First-principles data

Calculations on Hf diffusion in bulk Cu with r²SCAN (remark: this method missed its lab check) yield a substitutional Hf energy relative to the most stable Hf site there of 0.00 eV and an energy of the Hf–vacancy complex on Cu sites above the most stable Hf configuration there of 0.95 eV.